{"formula": "Y4Au2In5", "sg": "P2/m, no. 10", "xc": "r2SCAN meta-GGA", "heat of formation [eV per atom]": -0.70}
{"formula": "HfNiRhIn", "sg": "F-43m, no. 216", "xc": "r2SCAN meta-GGA", "incompressibility [GPa]": 173}
{"formula": "NbNiSb", "sg": "Pnma, no. 62", "xc": "r2SCAN meta-GGA", "heat of formation [eV per atom]": -0.27}
{"formula": "Bi2VSe4", "sg": "C2/m", "xc": "r2SCAN+rVV10", "hole effective mass along b [m_e]": 1.9, "mh* at 12° from [101] [m_e]": 2.8, "hole effective mass along [10−1] [m_e]": 4.5}
{"formula": "La3Pd3In2Sn", "sg": "Amm2", "xc": "r2SCAN meta-GGA", "heat of formation [eV per atom]": -0.92}
{"formula": "C13H15NOS2", "sg": "P21", "xc": "r2SCAN+rVV10", "bulk/shear modulus ratio": 2.47, "longitudinal sound velocity vL [km s⁻¹]": 3.23, "vt [km s⁻¹]": 1.66, "mean sound velocity vm [km s⁻¹]": 1.86, "θD [K]": 260, "lower limit of lattice thermal conductivity [W/m-K]": 0.81}
{"formula": "FeCoNi2", "sg": "I4/mmm", "xc": "r2SCAN meta-GGA", "hyperbolic window width [eV]": 0.00, "average interband ε₂ between 800 and 2500 nm": 23}
{"formula": "Ir4Zn5", "sg": "I4/mmm", "xc": "r2SCAN meta-GGA", "shortest Ir–Zn distance [angstrom]": 2.64}
{"formula": "ScTaIr2Sb2", "sg": "Pmn2_1, no. 31", "xc": "r2SCAN meta-GGA", "zz component of the Sc electric-field-gradient tensor in its principal axis system [×10²¹ V/m²]": 1.18, "scandium electric field gradient (EFG) asymmetry parameter": 0.25, "magnitude of e²qQ/h at the Sc site [MHz]": 6.27, "frequency of the uppermost Sc NQR line [MHz]": 1.34, "zz component of the Ta electric-field-gradient tensor in its principal axis system [×10²¹ V/m²]": 2.78, "tantalum electric field gradient (EFG) asymmetry parameter": 0.79}
{"formula": "LiLaIn2Cl6", "sg": "C2/m", "xc": "r2SCAN+rVV10", "average Li Bader charge [e]": 0.92, "average La Bader charge [e]": 2.10, "average In Bader charge [e]": 0.81, "average Cl Bader charge [e]": -0.77}
{"formula": "YMg2Pt2", "sg": "I4/mmm, no. 139", "xc": "r2SCAN meta-GGA", "unscreened Drude plasma energy [eV]": 5.44, "minimum unscreened plasma energy over polarizations [eV]": 5.09, "energy of the lowest plasmon mode [eV]": 9.51, "Q_LSP (−ε′/ε″) at 633 nm": 0.50, "percentage of solar radiation absorbed by an opaque slab [%]": 35, "daylight transmittance of a 10 nm film [%]": 36}
{"formula": "La2Pt3SnSi4", "sg": "P-4m2", "xc": "HSE06 hybrid DFT", "calculated E_gap [eV]": 0.00}